DFT results

MoRu₃ (space group Pmm2), -1% strain applied along the [010] axis
functional: DFT (LDA)
electronic density of states near the Fermi level (within about 0.2 eV): 0.910 states/eV per atom
⟨vF⟩: 4.526 10⁵ m/s

Fe₄Al₃ (space group I4/mmm)
functional: DFT-PBEsol
mean atomic volume: 12.2 Å^3/atom

calcium fluorosilicate (space group R3̄)
functional: PET-MAD-S 1.6 (machine-learned potential)
isotropic shear modulus μ (Hill approximation): 19.74 GPa
VRH-averaged elastic modulus E: 39.90 GPa
elastic stiffness coefficient c11: 38.11 GPa
elastic stiffness coefficient c12: -16.17 GPa
elastic stiffness coefficient c13: 12.80 GPa
elastic stiffness coefficient c33: 51.47 GPa

W₃S₂Se₄ (space group P3m1)
functional: GFN1-xTB (tight binding)
remark: doubtful: it relaxed to a cell whose proportions differ from the given one's by over 8%
hole effective mass mh* harmonically averaged over directions: 0.989 mₑ